tetragonal Ti-Zn-In compound TiZnIn2 (P4/mmm), Ga_Zn, substitution level 1/8 / PET-OMAD-S (machine-learned potential) / energy of substitution: 0.08 eV
tetragonal titanium platinum nickel germanide Ti2PtNiGe2 (P-4m2), Si_Ge, substitution level 1/8 / r2SCAN / energy of substitution: -0.24 eV
rhombohedral zirconium titanium vanadium nitride Zr2TiVN4 (R3m), Ni_V, substitution level 1/4 / MACE-MPA-0 (machine-learned potential) / energy of substitution: 2.78 eV
Cd5Zn2S7 (P1), Hg substituting for Cd (site 5 of 5), 1 in 10 / HSE06 (remark: doubtful: it includes the strain energy of another functional's geometry) / energy of substitution: 1.08 eV
hexagonal Bi2Si3O9 (P63/m), Ru_Bi, substitution level 1/4 / r2SCAN+rVV10 (remark: doubtful: it includes the strain energy of another functional's geometry) / energy of substitution: 3.83 eV
B3 ZnO, H_O, substitution level 1/16 / HSE06 (remark: doubtful: it includes the strain energy of another functional's geometry) / energy of substitution: 4.78 eV
AgHg2InS4 (Cm), Sb substituting for Hg (site 1 of 2), 1 in 8 / PBEsol / energy of substitution: 0.94 eV
orthorhombic vanadium molybdenum tantalum sulfide VMo2TaS8 (Pmm2), In_Mo (site 2 of 2), substitution level 1/4 / OFR2 (remark: doubtful: it includes the strain energy of another functional's geometry) / energy of substitution: 4.06 eV
hexagonal Sr7H12Cl2 (P-6), Na_Sr (3-fold site), substitution level 1/14 / MACE-MPA-0 (machine-learned potential) / energy of substitution: 0.78 eV
C15 NbCr2, Sn_Cr, substitution level 1/16 / PET-OMat-S (machine-learned potential) / energy of substitution: 0.48 eV
MoInO4 (P21/c), N substituting for O (site 1 of 4), 1 in 32 / HSE06 / energy of substitution: 3.30 eV
trigonal barium strontium platinum oxide Ba3SrPt2O9 (P-3m1), K_Ba (9-fold site), substitution level 1/6 / r2SCAN / energy of substitution: 4.16 eV
tetragonal MgIn2Po4 (I-4), Cd_Mg, substitution level 1/5 / PBEsol / energy of substitution: 0.64 eV
monoclinic Pd-Au-Al compound Pd5AuAl6 (P2/m), Ag_Pd (site 2 of 3), substitution level 1/20 / HSE06 / energy of substitution: 1.99 eV
rhombohedral bismuth selenide Bi10Se3 (R-3m), Cl_Se (3-fold site), substitution level 1/12 / rVV10 / energy of substitution: -0.44 eV
tetragonal Rh-Hg compound RhHg2 (P4/mmm), Cd_Hg, substitution level 1/16 / TM (remark: doubtful: it includes the strain energy of another functional's geometry) / energy of substitution: -0.14 eV